DFT results

Compound & Symmetry & Theory & Result & experimental value \\
\hline
Fe$_2$BaCsO$_3$N & P$\bar{1}$, No. 2 & r²SCAN & volume 17.3 Å³/atom & - \\
cubic Ag2O & Pn-3m & GGA-PBE & density 6.91 g/cm³; energy above competing phases -24 meV/atom; cohesive energy 2.82 eV/atom; states at Fermi level 0.04 per eV per atom & density = 7.14 g/cm³ (cubic, 289.65 K), cohesive energy = 2.9219 eV per atom (cubic, 0 K) \\
Ag$_2$BaGe$_2$ & I4/mmm, No. 139 & r²SCAN & density 7.20 g/cm³; energy above competing phases 15 meV/atom; cohesive energy 3.47 eV/atom; states at Fermi level 0.35 per eV per atom & - \\
BiCuO2 & P21/m & optB86b-vdW & net magnetic moment 0.00 μB/atom & - \\